Computed values

crystal; symmetry; case; method; remark; result
bixbyite In₂O₃; Ia-3; indium-site molybdenum adjacent to indium-site zinc (Mo_In–Zn_In), charge-state-specific ground-state geometry; r²SCAN; not checked against measurements; "(+/2+) charge transition level above the VBM 1.46 eV; pressure derivative of the (+2/+1) level position above the valence-band maximum -12 meV/GPa; pressure derivative of the (+2/+1) level depth below the conduction-band minimum 45 meV/GPa"
the reaction SiBr3Cl* → SiBr3* + Cl* on Si-terminated ZrSi2(021) (axes c < a < b); -; -; RPBE//rev-vdW-DF2; not checked against measurements; reaction energy with each species adsorbed separately -1.26 eV
Ta self-diffusion along the Σ7 (321)[-111] symmetric tilt grain boundary in bcc Ta; -; -; RPBE; the same calculation in r2SCAN missed its lab check; "activation energy for Ta vacancy migration along [-111] 0.83 eV; activation energy for Ta vacancy migration along [1-45] 1.10 eV"
reaction Ru(C6H6)(tmm)* → Ru(cyclo[CCHCHCHCHCH])(tmm)* + H* on Ru(0001) precovered with 10.1 H per nm²; -; 1.59 nm² cell, tmm: trimethylenemethane; RPBE//rev-vdW-DF2; "the barrier may be too high, as the path starts above the reactants' lowest state; the search may have missed a lower arrangement of the layer"; transition-state destabilisation relative to the clean surface, both energies referenced to the gas (positive = less stable) 0.06 eV
pristine aluminum (111) substrate; -; "surface Al atom (bonded to 8 Al, and to Co of the adsorbate; 0.1 Å below the adsorbate-free surface's top heavy atom; one of 2 alike) beside the adsorbed product of the step CoCp2 → Co(C5H5)* + C5H5*, 0.91 nm⁻² coverage"; PBEsol ΔSCF on r²SCAN+rVV10 geometries; "its lab check passed, but had no case like this; the product may have lower forms"; "BE(Al 2p3/2) relative to the Fermi edge with single-line experimental calibration 72.35 eV; Al 2p3/2 binding energy shift relative to the substrate peak -0.29 eV"
bare TiO₂ anatase (101) surface; -; "C atom (bonded to 3 H and C; one of 3 alike) of intact adsorbed GaEt3, 0.86 nm⁻² coverage"; r²SCAN+rVV10; -; "shortest C–H bond 1.09 angstrom; largest bond length d(C–H) 1.10 angstrom; r(C-C) 1.53 angstrom; vertical position with respect to the top non-H surface atom prior to adsorption 2.0 angstrom"
In-Ga-Zn oxide (amorphous, 2:3:1 metal atomic ratio); -; "O atom (of a hydroxyl; neighbours Zn at 2.02 Å (which has 4 O), In at 2.19 Å (6 O), In at 2.25 Å (6 O); H at 1.017 Å; 1.02 Å from the defect) at interstitial H (charge +1; as a hydroxyl; nearest metals Ga at 2.5 Å, In at 2.6 Å, Zn at 2.7 Å, In at 2.8 Å and Ga at 2.8 Å)"; LAK with a full core hole on r²SCAN geometries; "such values missed their lab check; a learned potential made the glass"; "O K-edge absorption onset shift relative to the same atom without the defect 1.71 eV; O K-edge absorption centroid shift relative to the same atom without the defect 1.42 eV"
short-circuited TiC(111)/Ga₀.₆₇Sc₀.₃₃N(0001)/TiC(111) capacitor with a wurtzite film and Ti-terminated electrodes; -; monodomain ordered-alloy slab of 8 cation planes, minority cations forming zigzag chains, NaCl-structure TiC strained to be commensurate with the slab; r²SCAN+rVV10; "not checked against measurements; the electrode is strained by up to 6.3%; an interface reacted; rough, as the potential in the film isn't linear"; normal component of the electric field within the film (negative if directed against the polarisation) -3.0 MV/cm
CH₂OH(a) → HCHO(a) + H(a) on the Rh(100) facet; -; -; optB88-vdW//rev-vdW-DF2; the same calculation in rev-vdW-DF2 missed its lab check; activation barrier relative to the adsorbed reactant 0.61 eV
gas-phase abstraction Al(CH3CH(CH3)O)(CH3)2 + Cl → Al(CH3CH(CH3)O)(CH2)(CH3) + HCl; -; -; transition-state theory with Eckart tunneling on ωB97M-V//ωB97X-D3(BJ); "overstated, as the saddle lies below the reactants; the pair may be trapped as a complex"; "log₁₀ reaction probability per collision (100 °C, high-pressure limit) -0.1; log₁₀ reaction probability per collision (200 °C, high-pressure limit) -0.5; log₁₀ reaction probability per collision (300 °C, high-pressure limit) -0.9; log₁₀ reaction probability per collision (400 °C, high-pressure limit) -1.2"
[Hf(C₆H₅O₃)(OH)(H₂O)₄]²⁺ in aqueous solution; -; "pentagonal bipyramidal, singlet, ligand bound by 1 carbonyl O and 1 phenolic O; ligand, in any protonation state: maltolate"; ωB97M-V/SMD//B3LYP-D4 with 12 explicit outer waters; -; net IAO charge on the outer-sphere waters 0.54 e
wurtzite AlN; -; aluminum-site silicon adjacent to aluminum-site zirconium (Si_Al–Zr_Al), charge +1, spin 1/2, about C1 symmetry, nucleus: Al with 4 N at 1.86 to 1.95 Å, 3.27 Å from the atom with the most spin; DD-PBE0 on HSE06 geometries; the isotropic part lacks core polarization; "isotropic ²⁷Al HFCC 13.1 MHz; ²⁷Al dipolar hyperfine coupling b (A∥ = a_iso + 2b) 1.42 MHz"
amorphous InGaO_x (In/Ga = 1/2); -; O atom (bonded to 2 In and 1 Ga at 1.87 to 2.15 Å), quenched structure 6, no defects; r²SCAN; "such values missed their lab check; a learned potential made the glass"; "¹⁷O quadrupolar coupling constant C_Q 4.07 MHz; EFG tensor asymmetry 0.34"
near-interfacial oxygen vacancy in the HfO₂/GaN(0001) system; -; interface 2, GaN (000-1) (N face)/amorphous HfO₂, d = 2.1 Å into the HfO₂, site bonded to 3 Hf atoms; HISS; "one site in one model; the same calculation in HSE06 missed its lab check"; (+1/0) charge transition level above the VBM of GaN 3.24 eV
monoclinic HfO2; P21/c; S on O's site next to Ti on Hf's site, charge -1, spin 1/2, on the O site with 3 Hf at a mean 2.08 Å, about C1 symmetry, nucleus: S with 1 Ti at 2.31 Å and 2 Hf at 2.40 to 2.49 Å, part of the defect, 2.31 Å from the atom with the most spin; PBEsol on HSE06 geometries; the isotropic part lacks core polarization; "isotropic hyperfine parameter a for ³³S -7.37 MHz; b(³³S) [A∥ = a + 2b] -0.71 MHz"
outward diffusion of H at the Si-terminated C49-TiSi₂(021) surface; -; axes a < c < b, the most weakly bound atom of an adsorbed layer of 9.8 H atoms/nm² (8 per cell), with the others left on the surface, from its most stable site 2.37 to 4.73 Å deep to that up to 2.37 Å deep, no tunneling; r²SCAN+rVV10 + harmonic transition-state theory on rescaled rev-vdW-DF2 geometries and vibrations; "not checked against measurements; the real surface would probably be partly covered by its own adatoms; metastable, as a structure with another adatom moved lies lower; a lower minimum on the inner side makes the barrier from there higher; the saddle leads to a state with another adatom moved"; "log₁₀(k/s⁻¹) at 200 °C 13.0; log₁₀(k/s⁻¹) at 300 °C 13.1; log₁₀(k/s⁻¹) at 400 °C 13.1"
gas-phase dissociation NiCpF → NiF + Cp; -; -; CCSD(T)//ωB97X-D3(BJ); not checked against measurements; energy required to break the bond at T = 0 K 4.03 eV
pristine GaP(110); -; "reaction SbH3(g) → SbH2* + H* (dissociative adsorption; SbH2 goes to the Ga atom and H to the P atom) at two bonded surface atoms (bare Ga and bare P), in-plane supercell area of 1.25 nm²"; r²SCAN+rVV10; -; "TS bond length of the new Sb-Ga bond 2.69 angstrom; TS bond length of the new H-P bond 1.78 angstrom; TS bond length of the scissile Sb-H bond 1.96 angstrom; lower bound on the imaginary barrier frequency ω‡ 803 cm^-1"
a Si dangling bond (backed by two O and one Si) with added S near the interface of SiO2 on Si(110); -; 1.4 Å into the amorphous SiO2 from interface 1; HISS; "one site in one model; the site was built around H, so may be tight; a lower structure may be missing; the passivant also bonds to other atoms; not checked against measurements"; "Eb(S) at constant q = +1 (vs. free S atom, Eb > 0 means bound) 2.87 eV; Eb(S) at constant q = 0 (vs. free S atom, Eb > 0 means bound) 3.06 eV; Eb(S) at constant q = -1 (vs. free S atom, Eb > 0 means bound) 4.85 eV; Eb vs. free S atom (EF = EV of Si, positive if bound) 2.87 eV; S binding energy with respect to the isolated atom, Fermi energy at the centre of the Si band gap (positive if binding is favourable) 3.57 eV; sulfur binding energy referenced to the free atom for a Fermi level at the silicon conduction band edge (positive when bound) 4.34 eV"
NbAl₃; I4/mmm; phosphorus hopping between interstitial positions; r²SCAN+rVV10 on rescaled r²SCAN geometries; not checked against measurements; "Em in the (001) plane (w/o ZPE) 0.71 eV; activation energy for migration in the (001) plane including r2SCAN zero-point energy 0.68 eV"
amorphous Al₂O₃ on an amorphous In₃GaZn₂O₈ substrate; -; "O atom (bonded to 1 H at 0.98 Å, 1 Zn at 2.00 Å and 2 In at 2.11 to 2.50 Å; bonded to the added H; 6.6 Å into the amorphous In3GaZn2O8 from the other interface) at W on In's site with added H (charge +4; 7.1 Å into the amorphous In3GaZn2O8 from the interface) in a stack"; HSE06; "one small model of the interface; includes a wider rearrangement of the stack"; ground-state IAO charge of O -0.85 e
diamond cubic Si; Fd-3m; substitutional selenium (Se_Si), charge state +1, 1 unpaired electron; HSE06 (partly with r²SCAN force constants) + T-matrix; "not checked against measurements; leaves out scattering by the defect's spin or reorientation; from a small supercell, whose images affect the defect strongly"; lowest phonon scattering resonance frequency (sharp or broad) from phase-shift analysis 3.2 THz
In-Ga-Zn oxide (amorphous, 1:4:1 metal atomic ratio); -; "Ga atom (bonded to 4 O; 3.63 Å from the defect) at an O vacancy holding two H (charge 0; as two H on metals; the missing O was bonded to 1 In, 1 Ga and 2 Zn; nearest metals Zn at 1.9 Å, Zn at 2.0 Å, In at 2.2 Å, Ga at 2.3 Å and Ga at 3.6 Å)"; HSE06 on r²SCAN geometries; "such values missed their lab check; a learned potential made the glass; includes a lasting rearrangement of the glass"; ⁷¹Ga quadrupolar coupling constant C_Q 25.6 MHz
SiHMe3 adsorbed on bare In0.5Ga0.5As(110); -; coverage 0.69 per nm², intact; ωB97M-V//r²SCAN+rVV10; "the same calculation in r2SCAN+rVV10 missed its lab check; the alloy is an ordered stand-in"; adsorption energy, defined as E(adsorbate/surface) − E(surface) − E(free adsorbate) -0.73 eV
bare Ni(111); -; ordered monolayer of the carboxylic acid C13H23F3O2 (R-COOH → RCOO* + ½ H2, R = 12,12,12-trifluorododecyl), 3.21 molecules per nm², 1 per cell; rev-vdW-DF2; -; "count of tail torsion angles in the gauche state 0 per cell; avg. no. of bonds to substrate 2 per molecule; average adsorbate–substrate bond length d(O–Ni) 1.94 angstrom"
third saddle point along the reaction path for Ge–Si bond rupture by HF in water-solvated Ge(SiH₃)(OH)₂-SiH₃ (cluster model for SiGe); -; "6 further explicit waters, etchant at 1 mol/L, associative path; at this point: 2 H transfers"; ωB97M-V/SMD//B3LYP-D4; -; "IAO net charge q(Ge) of the central atom 1.38 e; IAO partial charge of the leaving silicon atom -0.04 e"
ZrSiO4; I41/amd; P on Si's site next to a vacancy of Si, charge 0, spin 1/2, about Cs symmetry, nucleus: Zr with 8 O at 2.11 to 2.27 Å, 4.83 Å from the atom with the most spin; r²SCAN on HSE06 geometries; "the isotropic part lacks core polarization; in a test radical the isotropic part was over 25% off the all-electron value"; b(⁹¹Zr) (axial hf coupling, A∥ = a + 2b) 0.02 MHz
Sb₂Te₃; -; antimony recoil atom, tetradymite, 6 Te neighbours, 140 atoms, 0 K, r2SCAN+rVV10 lattice, kick ~3° from a bond line, directed away from the bonded atom, 3° off the nearest bond, θ = 127° from c, impact parameter 0.2 Å at the Te atom 3.2 Å downstream; r²SCAN molecular dynamics; not checked against measurements; "Ed (any lasting lattice damage) 21.6 eV; Ed (Frenkel defect, not necessarily of the primary knock-on atom) 21.6 eV"
amorphous In-Ga-Zn oxide (In:Ga:Zn = 2:1:3); -; "O atom (neighbours Zn at 2.00 Å (which has 4 O), In at 2.12 Å (5 O), In at 2.20 Å (4 O), Zn at 2.27 Å (5 O); 2.88 Å from the defect) at an O vacancy (charge 0; the missing O was bonded to 3 In and 1 Zn; nearest metals Zn at 1.9 Å, In at 1.9 Å, In at 2.1 Å, In at 2.3 Å and Ga at 3.3 Å)"; r²SCAN; "such values missed their lab check; a learned potential made the glass; the sign means little, as η is near 1"; "¹⁷O quadrupolar coupling constant C_Q -3.06 MHz; EFG tensor asymmetry 0.87"
K atom dissolved interstitially in amorphous Ir₄₅Ta₅₅; -; relaxed from the largest voids, site-averaged; r²SCAN; "this method missed its lab check; a learned potential made the glass; single hops understate the barrier to diffusion"; lowest hopping barrier (single jump) 2.33 eV
amorphous InZnO_x (In/Zn = 5/1); -; O atom (bonded to 3 In and 1 Zn at 2.05 to 2.15 Å), quenched structure 7, no defects; HSE06 on r²SCAN geometries; "such values missed their lab check; a learned potential made the glass"; ¹⁷O quadrupolar coupling constant C_Q 3.08 MHz
low-cristobalite SiO₂(101) (single-silanol coverage: 4.9 nm⁻²); -; "band of the Si-O stretch of O bonded to Mg and Si (the higher in wavenumber of 2 such; one mode per cell) at the reacting site before the step Mg-O-H* + HfCl4 → Mg-O-HfCl3* + HCl (earlier: MgCp2 binds at O-H and loses Cp as CpH, then H2O replaces the grafted group's Cp with OH, releasing CpH), in-plane cell area of 1.6 nm²"; rev-vdW-DF2; other bonds also changed, which the equation doesn't show; bond length averaged over the stretching bonds 1.586 angstrom